DFT results

Heusler UNi$_{2}$In(110) surface, 9.0 Å thin film / LDA / vacuum work function 3.5 eV
cubic TiAl$_{3}$, Zr substitutional on Ti, substituted fraction x = 1/8 / PBEsol / electronic DOS in a window of about ±0.4 eV centered on the Fermi energy 0.540 states/eV per atom
NaBeSb [P63/mmc], (11-20) surface, 8.3 Å film / r²SCAN+D4 / electron affinity 3.1 eV
Ba$_{2}$EuCu$_{6}$Al$_{3}$ [C2/m] / r2SCAN / heat of formation -0.2 eV/atom
Cd2ZnTe3 [P1], neutral Cu interstitial, 36-atom cell / LDA / computed largest energy gap near the Fermi level 0.560 eV / computed highest occupied to lowest unoccupied eigenvalue gap 0.000 eV
CoPS(010) surface [P2$_{1}$/c], 13.4 Å thin film / PBEsol / vacuum work function 4.9 eV
MoP [P3m1], Au substitutional on Mo, substituted fraction x = 1/18 / r2SCAN / a-axis length 3.251 angstrom / unit-cell parameter c 3.190 angstrom / mean distance between the dopant and its 6 nearest neighbours 2.552 angstrom / ΔV/V (per-atom volumes) 1.272 %
InTe [Fm-3m], As substituting for In, 12.5% As / PBEsol+SOC / electronic DOS in a window of about ±0.4 eV centered on the Fermi energy 0.439 states/eV per atom
CaZn [P6$_{3}$/mmc], Mg substitutional on Zn (site 2 of 2), substituted fraction x = 1/16 / r2SCAN / electronic DOS in a window of about ±0.4 eV centered on the Fermi energy 0.719 states/eV per atom
ordered ZnS$_{0.25}$Te$_{0.75}$ [R3m], Sb substitutional on Te (site 2 of 3), substituted fraction x = 1/12 / r²SCAN+D3(BJ) (remark: doubtful: the moment doesn't fit the electron count, so bands are partly filled on this k-mesh) / total magnetic moment per cell 0.556 μB / max. atomic spin moment m$_{s}$ 0.123 μB
MoCo$_{3}$Al$_{2}$ [P4/mmm] / r²SCAN+rVV10 / electronic DOS in a window of about ±0.4 eV centered on the Fermi energy 0.498 states/eV per atom
RbKCd$_{2}$As$_{2}$ [P4mm] / HSE06 / computed largest energy gap near the Fermi level 0.785 eV / computed highest occupied to lowest unoccupied eigenvalue gap 0.785 eV